* dissociation of adsorbed MoOI4 into adsorbed MoI4 and O on Mo/Si-terminated tetragonal MoSi2(110): RPBE//rev-vdW-DF2 (remark: this method puts whole depositions too far uphill) ΔE_rxn (species adsorbed separately) -0.57 eV
* Al-substituted InGaZnO4 (R3m, 25% of the Zn sublattice, 3.1×10²¹ cm⁻³), crystal with Ga and Zn in separate layers, periodic array of neutral dopants, at the undoped r2SCAN lattice, no spin-orbit coupling: TASK on r²SCAN geometries (remark: not checked against measurements) Fermi velocity relative to that of the undoped band, corrected for supercell zone folding 1, unfolded spectral weight at the Fermi level 97 %, Al contribution to the band at the Fermi level 0.8 %, projected weight of the undoped band on the atom to be replaced, at the Fermi surface 1.9 %
* SbEt3 adsorbed on bare Cu(111), coverage 0.67 per nm², intact: vdW-DF2 shortest bond from adsorbate Sb to surface Cu 2.69 Å
* Li⁺ production in the gas phase through e⁻ + LiH → Li⁺ + H + 2e⁻: B2GP-PLYP-D3(BJ)//ωB97X-D3(BJ) (remark: not checked against measurements) reaction threshold energy from thermochemistry at 0 K 7.72 eV
* adlayer of chd on Al-terminated RuAl(100), 1.61 nm² cell, chd: 1,3-cyclohexadiene: RPBE//rev-vdW-DF2 (remark: not checked against measurements; a forced packing, past saturation) coverage-averaged adsorption energy at 3.1/nm², per adsorbate, negative when stable -0.02 eV, coverage-averaged adsorption energy at 4.3/nm², per adsorbate, negative when stable 0.95 eV, coverage-averaged adsorption energy at 5.0/nm², per adsorbate, negative when stable 1.46 eV, coverage-averaged adsorption energy at 5.6/nm², per adsorbate, negative when stable 2.07 eV
* diamond (carbon), vacancy, net spin 0 μB at charge +2 and 1 μB at charge +1: HISS + one-dimensional multiphonon theory with HSE06 coupling (remark: such values missed their lab check badly, and real capture can be far faster) direct NMP hole capture cross section, 300 K, charge state +1 2.4e-19 cm²
* intermetallic Al3Hf (#139), hop of a host Al atom into an adjacent Al vacancy, 2.96 Å jump with fractional vector 0, -0.5, 0.25, from the 2b Al site to the 4d Al site, D022 structure: r²SCAN (remark: not checked against measurements) forward hop barrier 0.77 eV, backward hop barrier 1.27 eV
* V_O+NH near the interface of amorphous SiO2 on amorphous InGaZnO4, 1.3 Å into the amorphous InGaZnO4 from interface 1: r²SCAN (remark: one site in one model; a metastable level in HSE06; the glass itself may hold the carrier; includes a wider rearrangement of the stack; the same calculation in HSE06 missed its lab check) (+1/0) charge transition level above the VBM of amorphous InGaZnO4 0.15 eV
* CH3C(CH)O(ads) → CH3C(C)O(ads) + H(ads) on the Ni(111) surface: optB88-vdW//rev-vdW-DF2 (remark: the same calculation in rev-vdW-DF2 missed its lab check) activation barrier relative to the adsorbed reactant 0.64 eV
* tetragonal (P42/nmc) ZrO2 with Ag on 6.25% of the cation sites and compensating vacancies on 4.69% of the O sites, stress-free, one quasi-random Zr30Ag2O61 cell: GGA-PBEsol (remark: the same calculation in r2SCAN+rVV10 missed its lab check; functionals disagree widely) mean strain-clamped static permittivity, electronic plus ionic 66.0, smallest principal component of the clamped static dielectric tensor 23.2, middle principal static relative permittivity at fixed strain 51.4, maximum principal static dielectric constant, strain-clamped 123.4
* CaF2 (Fm-3m), Cu migration by the vacancy mechanism, path: the lowest for long-range travel, on Ca's site, paired with a vacancy of Ca, charge -2: r²SCAN (remark: a rival form or path lies close; not checked against measurements) volume of migration, defined as +∂Em/∂p 10.3 Å³
* bare (100)-oriented silicon surface with asymmetric dimers in a primitive (2×2) pattern, F atom (bonded to Si; one of 2 alike) of intact adsorbed SiF2, coverage 0.85 per nm²: r²SCAN on r²SCAN+rVV10 geometries F Bader charge (ground state) -0.85 e, Bader charge on core-ionised F, counting the hole's positive charge -0.05 e, Bader electrons gained by the adsorbate upon core-hole creation (overestimates the charge transfer) 0.78, initial-state ΔBE(F 1s) range across like atoms (max − min) 0.09 eV
* 4H-carborundum (#186), defect pair of N in an interstitial position and N in an interstitial position, 4H polytype, charge -2, Cs symmetry: HSE06 at r²SCAN's lattice (remark: further local modes may be missing) shortest N–C bond length at the defect 1.430 Å, 2nd shortest N–C bond length at the defect 1.432 Å
* an isolated pair of neutral Mo and Ag atoms, lowest electronic state found, head-on collision, by centre-of-mass energy: scalar-relativistic r²SCAN (remark: not checked against measurements) closest-approach distance at 1000 eV 0.692 Å, closest-approach distance at 3000 eV 0.4912 Å
* the gas-phase reaction cyclo[CH(CH(CH3)2)CH2CH2CH(CH3)CH2CH2] → cyclo[CH(CH(CH3)2)CH2CH2CH(CH3)CHCH] + H2: ωB97M(2)//PBE0-D3(BJ) (remark: not checked against measurements) reaction enthalpy ΔrH at T = 298 K 118.5 kJ mol⁻¹
* gas-phase oxygen transfer RhCp + N2O → RhOCp + N2: CCSD(T)//ωB97X-D3(BJ) (remark: the same calculation in ωB97M-V missed its lab check on transition metals' reaction enthalpies) enthalpy change of the reaction at 298 K -325.2 kJ mol⁻¹
* a-Ta2O5 with a surface OH coverage of 4.7 per nm², reaction O-H* + MoOF4 → O-MoF4(OH)*, 1.27 nm² cell: rev-vdW-DF2//r²SCAN+rVV10 (remark: r2SCAN+rVV10 missed its lab check on barriers; a lower path may exist; a proton moves first, over the path's highest saddle; includes a surface proton's move; one patch of a glass that a learned potential made; other bonds change too; the slab has a lower form) activation barrier from the adsorbed state 0.31 eV
* V3CAs (#63), r2SCAN structure, axes a < c < b: HSE ballistic conductance per unit area across the (001) plane 0.592 ×10¹⁵ S/m², ballistic conductance per unit area across the (100) plane 0.594 ×10¹⁵ S/m², ballistic conductance per unit area across the (010) plane 0.452 ×10¹⁵ S/m², ballistic conductance per unit area across the (110) plane 0.582 ×10¹⁵ S/m², ballistic conductance per unit area across the (101) plane 0.621 ×10¹⁵ S/m², ballistic conductance per unit area across the (011) plane 0.581 ×10¹⁵ S/m²
* complexation reaction [Ni(HO2)2(H2O)4] + HO2⁻ → [Ni(HO2)3(H2O)3]⁻ + H2O in water, ligand, in any protonation state: peroxide: ωB97M-V/SMD//B3LYP-D4 with 12 explicit outer waters (remark: this method missed its lab check; the method's mean absolute error on like measurements is 1.8 log units) log10 of the complex formation constant at 25 °C 2.9, standard reaction Gibbs energy at 25 °C -16.5 kJ mol⁻¹
* beta-trisilicon tetranitride (#176), N-on-Si antisite defect, charge +2, Cs symmetry, local vibrational mode: the highest of 4: r²SCAN ν_harm(¹⁵N) − ν_harm(¹⁴N) for isotopic substitution of the defect N -22.9 cm^-1, harmonic mode shift Δν on ¹⁵N labelling of one ¹⁴N site 1.35 Å away from the defect N -6.0 cm^-1
* zincblende indium(III) phosphide, P vacancy, charge +2, spin 1/2, about C3v symmetry, nucleus: In with 3 P at 2.51 Å, with the most spin, mean of 3 alike: PBEsol on HSE06 geometries (remark: this charge is never the stable one; the isotropic part lacks core polarization) A_iso(¹¹⁵In) 108 MHz, ¹¹⁵In dipolar hyperfine coupling T (A∥ = A_iso + 2T) 41.3 MHz
* elemental silver (#225), substitutional Sb on the Ag site at the maximum of the generalized stacking fault energy (GSFE) curve for 1/6[11-2] slip on the (111) plane: PBEsol on r²SCAN geometries (remark: not checked against measurements) ΔE_seg (site adjacent to the fault plane, nearest position, negative = segregation favored) -0.098 eV
* gas-phase dissociation Si(O)Me2⁻ → Si(O)Me⁻ + CH3: ωB97M-V//ωB97X-D3(BJ) (remark: not checked against measurements) ΔE_diss(0 K) 2.00 eV
* cyclo[C(CHC)CCCHCH]* → CCHCHC(C)CHC* on Ru(0001): RPBE//rev-vdW-DF2 activation barrier relative to the adsorbed reactant 0.17 eV
* InMe3 adsorbed on a free monolayer of h-BN, coverage 0.74 per nm², intact: rev-vdW-DF2//r²SCAN+rVV10 (remark: not checked against measurements) adsorption energy E_ads (negative = exothermic) -0.52 eV
* tetragonal PbTiO3(001) thin film (space group P4mm) with rhodium (001) top and bottom electrodes shorted together, 17 cation planes thick, ending in PbO, fcc Rh strained to fit the film, abrupt single-domain model, planes counted from the interface that the polarization points away from: r²SCAN+rVV10 (remark: not checked against measurements) cation–anion polar displacement along the film normal in cation plane 13 0.47 Å, cation–anion polar displacement along the film normal in cation plane 14 0.34 Å, cation–anion polar displacement along the film normal in cation plane 15 0.47 Å, cation–anion polar displacement along the film normal in cation plane 16 0.34 Å, cation–anion polar displacement along the film normal in cation plane 17 0.47 Å
* V_N defect in the TaN(001)–a-HfO2–TaN(001) sandwich, 4.5 Å inside the electrode from interface 1, at a site bonded to 6 Ta, 8.0×10¹³ per cm²: r²SCAN (remark: one site in one model; not checked against measurements) E^f at EF of the metal electrode, vs. N2 molecules 1.03 eV
* monoclinic gallia, Ga-site Pd, in its lowest form at each charge: DD-r²SCAN (remark: not checked against measurements) relaxation volume in charge state 0 4.4 Å³
* Ta2AlC (P63/mmc), Cu on Ta's site: RPBE on r²SCAN geometries (remark: not checked against measurements) E_sol(Cu), μ_Cu = E_bulk(Cu), μ_Ta = E_bulk(Ta) 2.52 eV
* a-Al2O3 with a surface OH coverage of 7.2 per nm², Mo(CO)6 adsorbed on a full inhibitor layer of hexanethiol (bound by HexSH + OH* → C6H13S* + H2O; 4.5 per nm²), less one molecule per cell,, 1.11 nm² cell: ωB97M-V//r²SCAN+rVV10 (remark: not checked against measurements; one patch of a glass that a learned potential made; the slab has a lower form) molecular ΔE_ads (negative for binding) -0.59 eV
* an isolated pair of neutral Mg and Ru atoms, lowest electronic state found, classical scattering by the repulsive part of the potential, by centre-of-mass energy: scalar-relativistic PBE0 (remark: not checked against measurements) momentum-transfer cross section at 100 eV 3.52 Å², momentum-transfer cross section at 300 eV 2.09 Å², momentum-transfer cross section at 1000 eV 1.02 Å², momentum-transfer cross section at 3000 eV 0.487 Å²
* hydroxylated monoclinic HfO2(-111) surface (2.3 terminal OH/nm², 2.3 bridging OH/nm²), O atom (in C5H9O2; bonded to C, and to Hf of the surface; one of 2 alike) of reacted tBuCOOH (split into C5H9O2 (on Hf) and H (on O)), coverage 0.76 per nm²: r²SCAN+rVV10 (remark: other products may be lower) r(O-C) 1.25 Å, adsorbate–surface O–Hf bond length 2.20 Å, height along the surface normal, measured from the adsorbate-free slab's topmost heavy atom 0.3 Å